DFT results

- clean Cu(111) surface, I atom (in BI; bonded to B) of reacted BI3 (split into BI (on Cu) and 2 × I (on Cu)), surface concentration Γ = 1.14 nm⁻²: r2SCAN+rVV10 (remark: other products may be lower) internuclear distance of the iodine-boron bond 2.10 Å, vertical distance above the highest heavy atom of the adsorbate-free surface 3.5 Å